Within DFT (r2SCAN), Pd2 Zn1 Zr1 (Pmmn, #59) is found to have a compression modulus of 158 GPa. La2 Si2 Sn1 (Cmmm, #65) was studied in DFT (r2SCAN), where its DOS(EF) (with SOC) equals 0.56 per eV per atom. Within DFT (r2SCAN), Co2 Mn1 Si1 (P4/mmm, #123) is found to have a mean atoms-in-molecules (AIM) charge on Co of -0.39 e, a mean atoms-in-molecules (AIM) charge on Mn of 0.59 e and a mean atoms-in-molecules (AIM) charge on Si of 0.20 e. Cr1 O8 P2 Sr1 (C2/m, #12) was studied in r²SCAN+U, where its C11 equals 128 GPa, its C12 equals 59.8 GPa, its C13 equals 27.4 GPa, its C22 equals 245 GPa, its C23 equals 65.0 GPa and its C33 equals 131 GPa. ScCrRu4Ga2 (P4/mmm) was studied in DFT (r2SCAN), where its Ga 4s orbital occupancy per atom equals 1.1, its EF-referenced center of mass of the occupied Ga 4s partial DOS equals -7.12 eV, its Ga 4p orbital occupancy per atom equals 2.2 and its EF-referenced center of mass of the occupied Ga 4p partial DOS equals -3.33 eV. Within DFT (r2SCAN), Ba1 Mn1 P2 Ru1 (I-4m2, #119) is found to have a compression modulus of 84 GPa. Ca1 Fe1 O6 Pu1 (P-31c, #163) was studied in r²SCAN+U, where its minimum Pu–O interatomic distance equals 2.00 Å, its minimum Fe–O interatomic distance equals 2.03 Å and its minimum Ca–O interatomic distance equals 2.38 Å. Pt2 Sc4 Zn5 (P2/m, #10) was studied in DFT (r2SCAN), where its mean atomic volume equals 18.2 A^3/atom. B6 La1 Mn2 (Immm, #71) was studied in DFT (r2SCAN), where its compression modulus equals 192 GPa. C₉H₈ClN₉O₆ (P-1, #2) was studied in r²SCAN+rVV10 shifted to the HSE06 gap, where its 589 nm refractive index for polarization 39° off the c-axis equals 1.69, its 589 nm refractive index for polarization 52° off the c-axis equals 1.99 and its refractive index at 589 nm for light polarized at 38° to b equals 2.56. RbCaCdCl5 (C2/c) was studied in r²SCAN+rVV10, where its magnitude of the Ca quadrupole coupling constant equals 2.60 MHz, its highest-frequency Ca NQR line equals 0.555 MHz, its electric field gradient Vzz at Cd equals -4.33 ×10²¹ V/m² and its quadrupole asymmetry parameter for cadmium equals 0.98. Ir1 Pt2 Zn6 (C2/m, #12) was studied in DFT (r2SCAN), where its minimum Pt–Zn interatomic distance equals 2.57 Å, its minimum Ir–Zn interatomic distance equals 2.60 Å and its smallest zinc–zinc separation d_min equals 2.63 Å. Rh4 Ru1 V4 (I4/mmm, #139) was studied in DFT (r2SCAN), where its average QTAIM atomic volume of V equals 10.8 Å^3, its average QTAIM atomic volume of Ru equals 14.8 Å^3 and its average QTAIM atomic volume of Rh equals 16.1 Å^3. Within hybrid DFT (HSE06), Ge1 La1 S4 Tl1 (P2₁/m, #11) is found to have a calculated energy band gap of 2.89 eV. Within DFT (r2SCAN), Mo1 Se4 Ti4 (I4/m, #87) is found to have a formation energy of -1.12 eV atom⁻¹. Within r²SCAN+rVV10, Cs2CoNbS4 (P-1) is found to have a mh* along [110] of 1.6 m₀ and a valence-band hole effective mass at an angle of 10° to the reciprocal axis c* of 20 m₀. Lu3 Tl5 (Cmcm, #63) was studied in DFT (r2SCAN), where its width of the hyperbolic region equals 0.00 eV and its average interband dielectric loss factor ε″ over the 800–2500 nm band equals 54. Eu2NiH6 (I4/mmm) was studied in DFT (r2SCAN), where its imaginary part of the interband dielectric function at 0.5 eV equals 22, its imaginary part of the interband dielectric function at 0.75 eV equals 18, its imaginary part of the interband dielectric function at 1 eV equals 12, its imaginary part of the interband dielectric function at 1.25 eV equals 3.0, its imaginary part of the interband dielectric function at 1.5 eV equals 1.1 and its imaginary part of the interband dielectric function at 2 eV equals 1.3. Within r²SCAN+U+rVV10 shifted to the HSE06 gap, Br3 Cs1 V1 (P6₃/mmc, #194) is found to have an optical absorption edge at 1 μm⁻¹ (direct transitions only) of 4.31 eV, a calculated optical absorption onset relative to Eg of 0.22 eV, an optical absorption edge at 10 μm⁻¹ (direct transitions only) of 5.23 eV, an absorption coefficient at 589 nm from direct transitions of 0.00 per μm and an ideal solar cell efficiency for a 0.5 μm thick absorber with direct absorption only of 0.0 %. Within DFT (r2SCAN), Sb1 Tc1 Zr1 (I4/mmm, #139) is found to have a real part of the relative permittivity at 633 nm of 11 and an imaginary permittivity ε″ at 633 nm of 18. Within DFT (r2SCAN), Ag1 Al3 Y1 (I4mm, #107) is found to have a DOS(EF) of 0.20 per eV per atom. Li5ReO6 (C2/m) was studied in DFT (r2SCAN), where its effective mass of electrons at an angle of 5° to the normal of the ab plane equals 2.4 m₀ and its electron mass transverse to that direction equals 1.8 m₀. Within r²SCAN+rVV10, Cl2 I2 K2 Sn1 (C2/m, #12) is found to have a K 3p orbital occupancy per atom of 6.0, a normalized first moment of the occupied K 3p projected density of states about the VBM of -13.12 eV, a Sn 5s orbital occupancy per atom of 2.0, a normalized first moment of the occupied Sn 5s projected density of states about the VBM of -5.06 eV, a Sn 5p orbital occupancy per atom of 1.5 and an I 5p orbital occupancy per atom of 5.4. Within DFT (r2SCAN), Ba2 O18 Ru4 Ti3 (P2₁/c, #14) is found to have a spacing between the uppermost valence band and the next one of like spin of 0.00 eV.